Within HSE06 hybrid DFT, a Si vacancy near the interface of pseudomorphic Si0.5Ge0.5 on Si(001) (0.7 Å into the Si from interface 1, at a site bonded to 1 Ge + 3 Si) (remark: one site in one model; shallow levels aren't counted; the defect moves or rebonds away from this site) is found to have a stable charge with the Fermi level at the VBM of Si0.5Ge0.5 of -1 e and a stable charge with the Fermi level at the CBM of Si0.5Ge0.5 of -2 e.